Computed values

When the WMo2Ni2 (100) surface (space group No. 12) (15.9 Å film) is calculated with RPBE, the N(E) within ~0.2 eV of E_F is 0.861 states/eV per atom.